[r2SCAN+rVV10] H-covered Ge(111), reaction GeCl2(g) + H* → GeHCl2* (insertion in a surface bond) at a surface Ge atom, 1.25 nm² cell: Ge-Ge bond length of the newly formed bond in the product = 2.43 Å, formed Ge-H bond length in the final state (FS) = 1.53 Å